Computed values

NiCr2S4 (C2/m)
functional: r2SCAN
electron effective mass for density of states calculations: 1.14 m_e
lightest principal electron mass: 0.49 m_e
electron effective mass in the heaviest direction: 2.05 m_e
vertical energy gap from the conduction band edge to the next band up: 1.14 eV
DOS effective mass m$_{d}$* for holes: 1.53 m_e
minimum eigenvalue of the hole effective-mass tensor: 0.28 m_e

rooseveltite (BiAsO$_{4}$)
functional: r2SCAN
calculated E$_{g}$: 4.0 eV

Na2CaSiO4 (P213)
functional: HSE06, on the structure from r2SCAN
high-frequency dielectric constant (HSE06): 2.58

IrTeI (C2/m)
functional: r2SCAN+rVV10
crystal density: 8.71 g/cm^3
atomisation energy per atom: 4.07 eV/atom